compound & space group & method & result \\
\hline
Na3ZnH5 & No. 140 & r2SCAN shifted to the HSE06 gap & index of refraction at 589 nm for light polarized perpendicular to the c-axis 1.81; real part of the refractive index for E ∥ c at 589 nm 1.83 \\
Bi6Ti3WO18 & No. 1 & r2SCAN shifted to the HSE06 gap & principal refractive index at 589 nm (axis inclined 37° to c) 2.44; refractive index for 589 nm light polarised at an angle of 33° to the b-axis 2.47; 589 nm refractive index along an indicatrix axis inclined at 6° to a 2.51 \\